First-principles data

At the SevenNet-l3i5 (machine-learned potential) level, Co3Cu4Ni (#6) shows a transverse acoustic velocity vT in polycrystalline form of 2.751 km s⁻¹ and a Debye temperature from elastic wave velocities of 410.2 K.